First-principles data

Within HSE06, Al2 La1 O6 Y1 in P4/mmm (2:2 superlattice) is found to have an onset of strong absorption (10 per μm) of 6.521 eV, a reflectance at 589 nm of 10.86 %, a refractive index at 589 nm of 1.983, an extinction coefficient at 589 nm of 0.000, a refractive index at 193 nm of 2.559 and an extinction coefficient at 193 nm of 0.136.

C3 N6 Sc1 Y1 in Cm (1:1 superlattice) was studied in PBEsol, where its onset of strong absorption (10 per μm) equals 3.114 eV, its reflectance at 589 nm equals 21.08 %, its refractive index at 589 nm equals 2.698, its extinction coefficient at 589 nm equals 0.011, its refractive index at 193 nm equals 2.021 and its extinction coefficient at 193 nm equals 1.409.

Within HSE06, Ba2 Br2 C1 N1 P1 in Cm is found to have an onset of strong absorption (10 per μm) of 3.805 eV, a reflectance at 589 nm of 11.61 %, a refractive index at 589 nm of 2.034, an extinction coefficient at 589 nm of 0.000, a refractive index at 193 nm of 2.050 and an extinction coefficient at 193 nm of 0.553.

Ba2 C1 I2 N1 P1 in Cm was studied in HSE06, where its onset of strong absorption (10 per μm) equals 3.699 eV, its reflectance at 589 nm equals 12.69 %, its refractive index at 589 nm equals 2.107, its extinction coefficient at 589 nm equals 0.000, its refractive index at 193 nm equals 2.291 and its extinction coefficient at 193 nm equals 0.998.

Within PBEsol, K6OS2 in P-3m1 is found to have an onset of strong absorption (10 per μm) of 3.137 eV, a reflectance at 589 nm of 14.13 %, a refractive index at 589 nm of 2.197, an extinction coefficient at 589 nm of 0.117, a refractive index at 193 nm of 1.231 and an extinction coefficient at 193 nm of 1.245.

C1 Mg1 Zn1 in P4/mmm (4:4 superlattice) was studied in r²SCAN, where its onset of strong absorption (10 per μm) equals 2.168 eV, its reflectance at 589 nm equals 31.71 %, its refractive index at 589 nm equals 3.522, its extinction coefficient at 589 nm equals 0.429, its refractive index at 193 nm equals 1.932 and its extinction coefficient at 193 nm equals 2.153.

CaZnP in C2/m was studied in HSE12, where its onset of strong absorption (10 per μm) equals 2.469 eV, its reflectance at 589 nm equals 32.75 %, its refractive index at 589 nm equals 3.674, its extinction coefficient at 589 nm equals 0.098, its refractive index at 193 nm equals 1.244 and its extinction coefficient at 193 nm equals 2.092.

Within PBEsol, tetragonal BaTiO3 (remark: doubtful: two programs disagree under PBEsol) is found to have an onset of strong absorption (10 per μm) of 2.889 eV.

Within HLE17, Ge1 Hf1 O8 Zr2 in I-4 (1:1 superlattice) is found to have an onset of strong absorption (10 per μm) of 4.820 eV, a reflectance at 589 nm of 13.93 %, a refractive index at 589 nm of 2.191, an extinction coefficient at 589 nm of 0.000, a refractive index at 193 nm of 2.692 and an extinction coefficient at 193 nm of 0.954.

Within r²SCAN, B1 Cu1 S1 Se1 in I212121 (1:1 superlattice) is found to have an onset of strong absorption (10 per μm) of 2.936 eV, a reflectance at 589 nm of 27.94 %, a refractive index at 589 nm of 3.243, an extinction coefficient at 589 nm of 0.004, a refractive index at 193 nm of 2.808 and an extinction coefficient at 193 nm of 1.421.

Ba1 Ca1 Mg4 Sb4 in Cmmm (1:1 superlattice) was studied in r²SCAN, where its onset of strong absorption (10 per μm) equals 1.889 eV, its reflectance at 589 nm equals 43.73 %, its refractive index at 589 nm equals 4.616, its extinction coefficient at 589 nm equals 1.129, its refractive index at 193 nm equals 0.817 and its extinction coefficient at 193 nm equals 2.161.

Within evGW@r2SCAN, Mg3 S2 Se2 Zn1 in Cmm2 (1:1 superlattice) is found to have an onset of strong absorption (10 per μm) of 5.410 eV, a reflectance at 589 nm of 11.91 %, a refractive index at 589 nm of 2.054, an extinction coefficient at 589 nm of 0.000, a refractive index at 193 nm of 2.814 and an extinction coefficient at 193 nm of 0.559.

Within AM05, argutite (GeO2) is found to have an onset of strong absorption (10 per μm) of 4.068 eV, a reflectance at 589 nm of 15.06 %, a refractive index at 589 nm of 2.268, an extinction coefficient at 589 nm of 0.027, a refractive index at 193 nm of 2.349 and an extinction coefficient at 193 nm of 0.535. Measurements on GeO2 (P42/mnm) find a refractive index of 2.05 (tetragonal, rutile).

chalcopyrite CuBSe2 was studied in PBEsol, where its onset of strong absorption (10 per μm) equals 2.436 eV, its reflectance at 589 nm equals 35.02 %, its refractive index at 589 nm equals 3.898, its extinction coefficient at 589 nm equals 0.067, its refractive index at 193 nm equals 2.593 and its extinction coefficient at 193 nm equals 2.114.